Calculations on Cl trapped at a vacancy of Nb in NbC (space group Fm-3m) with r2SCAN (remark: not checked against measurements; the small cell strains the interstitial, raising its energy) yield a log10 of the vacancies per host atom needed to trap half of the Cl (100 °C) of -68.5, a log10 of the vacancies per host atom needed to trap half of the Cl (400 °C) of -38.0 and a log10 of the vacancies per host atom needed to trap half of the Cl (800 °C) of -23.8.
With RPBE on rescaled r2SCAN geometries, we obtain for one Cl atom captured by the N monovacancy in TiAlN2 (space group I41/amd) (remark: not checked against measurements; the small cell strains the interstitial, raising its energy) a log10 of the vacancies per host atom needed to trap half of the Cl (100 °C) of -76.4, a log10 of the vacancies per host atom needed to trap half of the Cl (400 °C) of -42.2 and a log10 of the vacancies per host atom needed to trap half of the Cl (800 °C) of -26.3.
With RPBE on rescaled r2SCAN geometries, we obtain for one Cl atom captured by the Si monovacancy in MoSi2 (space group I4/mmm) (remark: not checked against measurements) a log10 of the vacancies per host atom needed to trap half of the Cl (100 °C) of -86.3, a log10 of the vacancies per host atom needed to trap half of the Cl (400 °C) of -48.0 and a log10 of the vacancies per host atom needed to trap half of the Cl (800 °C) of -30.1.